Calculated properties

Calculations on monoclinic VH4O2Cl2 (C2/m, No. 12) with PBEsol (remark: not the ground state) yield a total magnetic moment per atom of 0.33 Bohr magnetons per atom.